| Compound | Symmetry | System | Theory | Computed band gap [eV] |
|---|---|---|---|---|
| triclinic AsBi3CdGe2Mg | P1 | - | DFT-r2SCAN | 0.00 |
| Mg2SeTe | I-42d | - | DFT-PBEsol | 2.25 |
| InAlBP3 | Cm | - | DFT-HSE06 | 1.28 |
| tetragonal AuCoSn4 | P4/mmm | - | TPSS | 0.00 |
| Ta2V2WMo | P4mm | on the lattice of Ta2V2WCr | HISS | 0.00 |
| half-Heusler AsIrTi | - | - | B1WC | 1.66 |
| orthorhombic Na2PtSe2 | Cmc21 | - | RS-DDH | 1.94 |
| hexagonal CsIn2RbSe4 | P-6m2 | - | LDA (VWN) | 0.87 |
| rhombohedral Ba3O9Sc4 | R-3 | - | DFT-HSE06 | 5.09 |
| tetragonal AsLaRu2Si | I4mm | at p = 4 GPa | HISS+SOC | 0.00 |
| BaSrZnAsSb | Pm | - | DFT-r2SCAN | 0.65 |
| cubic GeIr2Zn | Fm-3m | in the Ni2ZnGe lattice | rSCAN | 0.00 |